Simulation summary

Calculations on C8H24N4O20P4 [P-1] with r2SCAN+rVV10 yield an energy of formation of -1.08 eV/atom. With r2SCAN, we obtain for Y3MgNi [P21/m] an energy of formation of -0.14 eV/atom. Calculations on EuLuSe2 [R-3m] with r2SCAN yield an energy of formation of -2.08 eV/atom. With r2SCAN+rVV10, we obtain for Cs3MgBr5 [I4/mcm] an energy of formation of -1.96 eV/atom. Calculations on La2Ga2BrCl [P3m1] with r2SCAN+rVV10 yield an energy of formation of -1.62 eV/atom. Calculations on Na3LuF7 [Cm] with r2SCAN yield an energy of formation of -3.17 eV/atom. Calculations on Sr2AuAl7 [P4mm] with r2SCAN yield an energy of formation of -0.41 eV/atom. With r2SCAN+rVV10, we obtain for C11H17NO [C2] an energy of formation of -0.15 eV/atom. Calculations on CsSrHgF6 [Imma] with r2SCAN yield an energy of formation of -2.66 eV/atom. Calculations on La2Rh3IrP4 [P-4m2] with r2SCAN yield an energy of formation of -1.20 eV/atom. With r2SCAN+rVV10, we obtain for Pr2H2I3Br [P3m1] an energy of formation of -1.52 eV/atom. With r2SCAN, we obtain for BaRu4As12 [Im-3] an energy of formation of -0.49 eV/atom. Calculations on Sc4Zr9Zn11 [Cmmm] with r2SCAN yield an energy of formation of -0.24 eV/atom. With r2SCAN, we obtain for V2IrAl [F-43m] an energy of formation of -0.64 eV/atom. With r2SCAN, we obtain for Ti3GaH [Pm-3m] an energy of formation of -0.45 eV/atom. Calculations on Li2GeBr4 [Fdd2] with r2SCAN+rVV10 yield an energy of formation of -1.21 eV/atom.